Within r2SCAN+U and HSE06, CrMnLaCaO6 (Pc, monoclinic) is found to have a static dielectric constant of 22. Within r²SCAN, Ti3Pr2BaO10 (Cmcm, orthorhombic) is found to have a nearest neighbours (Ti–O) of 1.75 Å, a nearest neighbours (Pr–O) of 2.43 Å and a nearest neighbours (Ba–O) of 2.67 Å. PbBAsO5 (P31, trigonal) was studied in r²SCAN, where its vibrational free energy (50 K) equals 83 meV/atom, its vibrational free energy (100 K) equals 81 meV/atom, its vibrational free energy (200 K) equals 69 meV/atom, its vibrational free energy (298 K) equals 52 meV/atom, its vibrational free energy (600 K) equals -35 meV/atom and its vibrational free energy (1000 K) equals -203 meV/atom. Holes in BaTi4O9 (Pmmn) was studied in HSE06 with spin–orbit coupling (remark: The holes are so heavy that they may hop rather than move in bands, which the calculation assumes), where its Seebeck coefficient at 600 K (doping 1e+18 per cm³) equals 834 μV/K, its Seebeck coefficient at 600 K (doping 1e+19 per cm³) equals 635 μV/K, its Seebeck coefficient at 600 K (doping 1e+20 per cm³) equals 437 μV/K and its Seebeck coefficient at 600 K (doping 1e+21 per cm³) equals 241 μV/K. Al3SnB4O12 (R32, rhombohedral) was studied in r2SCAN and HSE06, where its highest polar longitudinal frequency equals 1422 cm-1. Within r2SCAN+U and HSE06, CrGeSbO6 (P42nm, tetragonal) is found to have a highest polar longitudinal frequency of 808 cm-1. Within r2SCAN+U, PtNiO3 (R-3, rhombohedral) is found to have a rms displacement at 298 K (Ni, c) of 0.066 Å, a rms displacement at 298 K (Ni, perpendicular to c) of 0.063 Å, a rms displacement at 298 K (Pt, c) of 0.053 Å, a rms displacement at 298 K (Pt, perpendicular to c) of 0.047 Å, a rms displacement at 298 K (O, c) of 0.071 Å and a rms displacement at 298 K (O, perpendicular to c) of 0.066 Å. SrGeS2 (Pm, monoclinic) was studied in r²SCAN (remark: signs depend on the cell's orientation), where its piezoelectric strain coefficient (d31) equals -3.3 pC/N, its piezoelectric strain coefficient (d32) equals 1.8 pC/N, its piezoelectric strain coefficient (d33) equals -3.0 pC/N and its piezoelectric strain coefficient (d35) equals -13.8 pC/N. Ga2Ru2La2C (C2/m, monoclinic) was studied in r²SCAN, where its plasma energy equals 3.0 eV, its root mean square Fermi speed equals 0.40 ×10⁶ m/s, its states of both spins at Fermi level equals 0.43 per eV per atom, its electron phonon coupling lambda equals 0.45, its transport electron phonon coupling equals 0.46 and its phonon energy below which half of the transport coupling lies equals 12 meV. In5GaS8 (I-4) (at 300 K) was studied in r²SCAN, where its frequency below which heat is carried in 100 nm grains (50%) equals 38 cm-1 and its frequency below which heat is carried in 100 nm grains (90%) equals 140 cm-1. Within r2SCAN+U and HSE06, Mn6OF11 (Cm, monoclinic) is found to have a highest polar longitudinal frequency of 600 cm-1. Holes in NaScCl4 (Pbcn) was studied in HSE06 with spin–orbit coupling (remark: The holes are so heavy that they may hop rather than move in bands, which the calculation assumes), where its Seebeck coefficient at 300 K (doping 1e+18 per cm³) equals 673 μV/K, its Seebeck coefficient at 300 K (doping 1e+19 per cm³) equals 475 μV/K, its Seebeck coefficient at 300 K (doping 1e+20 per cm³) equals 282 μV/K and its Seebeck coefficient at 300 K (doping 1e+21 per cm³) equals 125 μV/K.